We ran optB88-vdW//rev-vdW-DF2 on the reaction acac* + HI* → Hacac* + I* on Ir(111) (Hacac: acetylacetone (enol), acac: acetylacetonate) (remark: the same calculation in rev-vdW-DF2 missed its lab check; the path may rise further; only an estimate, as no saddle converged) and found that its activation barrier from the separately adsorbed reactants is 0.61 eV.
We ran scalar-relativistic ωB97M-V on an isolated pair of neutral In and Os atoms (lowest electronic state found, head-on collision, by centre-of-mass energy) (remark: not checked against measurements; lacks spin-orbit coupling, which matters here) and found that its distance of closest approach (at 1 eV) is 2.064 Å, its distance of closest approach (at 3 eV) is 1.957 Å, its distance of closest approach (at 10 eV) is 1.766 Å, its distance of closest approach (at 30 eV) is 1.526 Å and its distance of closest approach (at 100 eV) is 1.241 Å.
We ran r²SCAN on an unsaturated bond on a Ge atom bonded to three other Ge atoms, close to the interface of GeO2 on Ge(001) (1.5 Å into the Ge from interface 2, total charge 0, reaction: Ge• + H2 → Ge-H + H) (remark: one path at one site in one model; the released atom ends up bonded, not free; the reactants have a lower arrangement; not checked against measurements) and found that its energy of the initial state relative to the neutral dangling bond alone and H2 in the gas is 0.24 eV.
When one NH3 molecule in a-SiO2 (at the transition state in the bottleneck of one simulation cell, within a ring of 12 Si and 12 O, centered 2.2 Å from the nearest atom of the unperturbed glass, shortest contact H···O 2.10 Å) is calculated with r2SCAN+rVV10 (remark: a learned potential made the glass; a lower path may be missing), the harmonic wavenumber of the guest with the glass held still (highest mode) is 3690 cm-1, the harmonic wavenumber of the guest with the glass held still (2nd highest mode) is 3620 cm-1, the harmonic wavenumber of the guest with the glass held still (3rd highest mode) is 3510 cm-1, the harmonic wavenumber of the guest with the glass held still (4th highest mode) is 1660 cm-1, the harmonic wavenumber of the guest with the glass held still (5th highest mode) is 1640 cm-1 and the harmonic wavenumber of the guest with the glass held still (6th highest mode) is 1100 cm-1.
We ran HSE06 on r2SCAN geometries on an In atom (neighbours O at 2.10, 2.11, 2.11, 2.14 and 2.28 Å; nearest metal Zn at 3.11 Å; 4.27 Å from the defect) at interstitial H (charge 0; as H on metal; nearest metals Zn at 1.7 Å, In at 2.0 Å, Zn at 3.1 Å, In at 3.2 Å and Ga at 3.3 Å) in a-InGaZnO (In:Ga:Zn = 2:1:2) (remark: a learned potential made the glass; the structure isn't a minimum in HSE06; this method's Ga and In couplings were 30 to 70% too small in two measured radicals; the isotropic part lacks core polarization; this form is never the stable one in HSE06) and found that its isotropic ¹¹⁵In hyperfine coupling is -99.0 MHz, its principal ¹¹⁵In hyperfine value (smallest in size) is -96.0 MHz, its principal ¹¹⁵In hyperfine value (middle in size) is -100 MHz and its principal ¹¹⁵In hyperfine value (largest in size) is -101 MHz.
When the etch step CHF3(g) → CHF2 (on 1 S) + F (on 2 Mo) (CHF3 breaking its C-F bond) on monolayer MoS2, with one top S in 16 missing (1.40 nm² surface cell) is calculated with RPBE//r2SCAN+rVV10 (remark: not checked against measurements), the adsorption energy before reaction (negative if bound) is 0.12 eV and the reaction energy (from the separated reactants to the product) is 2.02 eV.
When an extra H atom in amorphous Ti35Al15N50 (mean over cells, without zero-point energy) is calculated with PBEsol on rescaled r2SCAN geometries (remark: not checked against measurements; a learned potential made the glass), the solution energy at the most stable site (per atom, from H2 gas) is -0.68 eV.
We ran r²SCAN on an O atom (bonded to 4 In; 2.82 Å from the defect) at an O vacancy (charge 0; the missing O was bonded to 4 In; nearest metals In at 1.6 Å, In at 2.1 Å, In at 2.1 Å and In at 2.7 Å) in amorphous In2O3 (remark: such values missed their lab check; a learned potential made the glass; it may ionize in a larger cell) and found that its quadrupole coupling C_Q of ¹⁷O is -2.46 MHz and its field-gradient asymmetry η is 0.38.